Computed values

At the HSE06 level, a Si dangling bond (backed by three Si, a centre of the Pb family) near the interface of SiO2 on Si(001) (model 3) (0.9 Å into the Si from interface 1, total charge +1, reaction: Si-F → bare Si + F in a nearby bond) (remark: one path at one site in one model; not checked against measurements) shows an E_final (ref. neutral passivated site + h⁺ at the Si VBM) of 1.57 eV.